Calculations on InGaAlP₃ (indium gallium aluminum phosphide) (#156) with MS2 yield a calculated band gap of 1.59 eV.
Calculations on Dion–Jacobson layered perovskite CsLaNb₂O₇ with HSE06@PBE yield a calculated band gap of 3.53 eV.